DFT results

rhombohedral Ni1 Si4 Ti1 (space group R-3m, no. 166) / SCAN / computed energy band gap 0.0 eV
Mo3AlC2 MAX phase, -1.2% biaxial strain in the (0001) plane / r²SCAN / a-axis length 3.012 Å / lattice parameter c 18.71 Å / ρ_calc 7.654 g/cm³ / average nearest-neighbor distance 2.223 Å / shortest Mo–neighbor distance in the first coordination shell 2.086 Å / distance from Mo to its farthest first-shell neighbor 2.182 Å